r2SCAN run on La3Pd2Si2N3 (I4/mmm, tetragonal) finished: formation energy = -1.31 eV/atom
r2SCAN run on Ti5Si2Te (I4/mcm, tetragonal) finished: nearest neighbours (Si–Si) = 2.45 Å, nearest neighbours (Ti–Si) = 2.57 Å, nearest neighbours (Ti–Te) = 2.78 Å
r2SCAN+rVV10 run on K3La2AcSe6 (C2/m, monoclinic) finished: electrons per atom (filled shells, Ac 5f) = 0.5, band centre from the valence band top (filled shells, Ac 5f) = -1.72 eV, electrons per atom (filled shells, Se 4p) = 4.9, band centre from the valence band top (filled shells, Se 4p) = -0.98 eV
r2SCAN run on Sc3TiAl8 (R3m) (remark: metallic, and in good metals electrons carry most of the heat) finished: bulk over shear modulus = 1.16, longitudinal sound speed = 8.21 km/s, transverse sound speed = 5.20 km/s, mean sound speed = 5.72 km/s, Debye temperature = 656 K, minimum lattice thermal conductivity = 1.5 W/(m K)
r2SCAN run on NaTl2IrF6 (Fm-3m, cubic), 193Ir Mössbauer resonance finished: isomer shift against Ir metal (Ir) = -3.05 mm/s, quadrupole splitting (Ir) = 0.00 mm/s
r2SCAN run on Zr4AuInC2 (P-6m2, hexagonal) finished: interband ε2 (0.5 eV) = 47, interband ε2 (0.75 eV) = 38, interband ε2 (1 eV) = 33, interband ε2 (1.25 eV) = 21, interband ε2 (1.5 eV) = 20, interband ε2 (2 eV) = 15
r2SCAN run on KNa2AlO3 (Pnma, orthorhombic) finished: field gradient Vzz (K) = -4.73 ×10²¹ V/m², field gradient's asymmetry (K) = 0.17, quadrupole coupling size (K) = 6.89 MHz, highest NQR line (K) = 3.46 MHz, field gradient Vzz (Na) = 1.04 ×10²¹ V/m², field gradient's asymmetry (Na) = 0.36
r2SCAN+rVV10 run on La4PtSeS2 (P2/m, monoclinic) finished: bulk modulus = 77 GPa
r2SCAN run on CaAg2Zn4 (I4/mmm, tetragonal) finished: states at the Fermi level = 0.30 per eV per atom
r2SCAN run on Ba5InSi2 (I4/mcm, tetragonal) finished: resistivity times mean free path along worst axis = 122 ×10⁻¹⁶ Ω m², spin polarisation of current = 0.0 %
r2SCAN run on GdCuIn (P-62m, hexagonal) finished: plasma frequency = 3.14 eV, rms Fermi velocity = 4.25 ×10⁵ m/s, resistivity times mean free path = 22.9 ×10⁻¹⁶ Ω m², lowest plasma frequency = 2.78 eV, highest plasma frequency = 3.76 eV, resistivity times mean free path along best axis = 15.5 ×10⁻¹⁶ Ω m²
r2SCAN + SOC run on BaCuScTe2Se (Cmcm) finished: valence spin splitting = 0.00 meV, valence spin splitting coefficient α = 0.00 eV Å, conduction spin splitting = 0.00 meV, conduction spin splitting coefficient α = 0.00 eV Å
r2SCAN run on La3Tl (Pm-3m) finished: reflectance (450 nm) = 61 %, reflectance (550 nm) = 66 %, reflectance (633 nm) = 67 %, reflectance (650 nm) = 67 %
r2SCAN + SOC run on Ba2BiVO6 (Cmc21) finished: r2SCAN gap with the coupling = 3.04 eV
r2SCAN run on Sc2O(TeO3)2 (C2/c, monoclinic) finished: electron effective mass = 2.10 m_e
HSE06 run on Cs3PbHg2Cl9 (P-3m1) finished: calculated band gap = 1.28 eV
r2SCAN run on Ba2PdPt3In4 (P-4m2) finished: colour CIELAB (L*) = 82, colour CIELAB (a*) = -2, colour CIELAB (b*) = 16, colour CIELAB (C*) = 16
r2SCAN run on CaAg2PuS4 (I-4m2, tetragonal) finished: magnetic moment = 0.53 μB/atom
r2SCAN+rVV10 run on C6H8N6O4 (P-1, triclinic) finished: formation energy = -0.30 eV/atom
r2SCAN run on Sr2Pd2GaAl (Ibam) finished: mean Bader charge (Sr) = 1.29 e, mean Bader charge (Pd) = -2.04 e, mean Bader charge (Ga) = 0.10 e, mean Bader charge (Al) = 1.40 e
r2SCAN+U run on Ca3Fe2W2O12 (Pm, monoclinic) finished: electron density of states mass = 5.3 m_e, effective density of conduction states at 300 K = 3.1e+20 per cm³, distance to the next conduction band of its spin = 0.02 eV, hole mass = 3.6 m_e, hole density of states mass = 6.0 m_e, effective density of valence states at 300 K = 3.7e+20 per cm³
r2SCAN run on Ta3NbW2 (P4/mmm) finished: shear modulus = 59.7 GPa, Young's modulus = 165 GPa, Poisson ratio = 0.38, density = 16.1 g/cm³, hydrostatic bulk modulus = 226 GPa, universal anisotropy index = 0.19
r2SCAN+rVV10 shifted to the HSE06 gap run on Cs2SrCl4 (Pbam, orthorhombic) finished: onset of direct absorption at 1 per μm = 6.29 eV, calculated onset above band gap = 0.06 eV, onset of direct absorption at 10 per μm = 7.20 eV, direct absorption at 589 nm = 0.00 per μm, efficiency of an ideal solar cell 0.5 μm thick by direct absorption = 0.0 %
r2SCAN run on ThRh2B2C (I4/mmm, tetragonal) finished: states at the Fermi level per eV per atom of its element (Th 6d) = 0.31, states at the Fermi level per eV per atom of its element (Th 5f) = 0.12, states at the Fermi level per eV per atom of its element (Rh 4d) = 0.13, states at the Fermi level per eV per atom of its element (B 2p) = 0.082, states at the Fermi level per eV per atom of its element (C 2p) = 0.083